crystal; space group; system; functional; remark; formation energy [eV/atom]
Pb3Hg2Te5; R-3m, No. 166; -; PET-MAD-S 1.6 (machine-learned potential); -; -0.3
V2Mn3Al; P4/mmm; -; DFT-PBEsol; -; -0.3
PbCd2HgSe4; Aem2, No. 39; -; PET-OMat-S (machine-learned potential); -; -0.4
La4Zn4Al3In; Pm, No. 6; -; r2SCAN+SOC; doubtful: it includes the strain energy of another functional's geometry; -0.5
Rb2LiAlH6; Fm-3m, No. 225; -; RPA@r2SCAN; doubtful: it includes the strain energy of another functional's geometry; -0.3
SrHfF6; R-3, No. 148; -; GAM; -; -3.9
TiSn2PtSe8; P2/m; -; rev-vdW-DF2; doubtful: it relaxed to a cell whose proportions differ from the given one's by over 8%; -0.5
Au4Ag2Cd3; C2/m; -; DFT-HSE06; -; -0.1
La2Ir3CuGa4; P-4m2, No. 115; -; DFT-PBEsol; -; -0.6
HfSn4S7Se3; P3m1, No. 156; -; DFT-HSE06; doubtful: it includes the strain energy of another functional's geometry; -0.6
WRhNi2; I4/mmm, No. 139; -; DFT-HSE06; doubtful: it includes the strain energy of another functional's geometry; 0.0
Mg2ScNi9; R-3m, No. 166; -; DFT-r2SCAN; doubtful: it includes the strain energy of another functional's geometry; -0.2
C7H4Br2Se; P21/m, No. 11; -; r2SCAN+D3(BJ)-ATM; -; 0.1
C7H6N2S8; C2, No. 5; -; MS-B86bl; doubtful: it includes the strain energy of another functional's geometry; 0.3
tetradymite-type Sb2SeTe2; R-3m, No. 166; -; DFT (LDA); -; -0.2
Nb7Si; I4/mmm, No. 139; -; DFT-r2SCAN; -; -0.1
SnSTe; Cm, No. 8; -; rVV10; -; -0.2
Sb3AsSeS2; Cm, No. 8; -; r2SCAN+rVV10; -; -0.1
La2Rh4NiAs3; P-4m2, No. 115; -; MACE-MPA-0 (machine-learned potential); -; -0.9
CsIBr6; R-3, No. 148; -; DFT (LDA); -; -0.9
KAu2PO4; I-42m, No. 121; -; LAK; doubtful: it includes the strain energy of another functional's geometry; -1.4
AgAlSeSO8; C2/m, No. 12; C2/m order with 100% unlike pairs; MACE-MPA-0+D3(BJ) (machine-learned potential); -; -1.5
LuS2; P21/c, No. 14; -; r2SCAN-L; -; -1.8
RePt3O6; Cmmm, No. 65; -; SOGGA; -; -0.5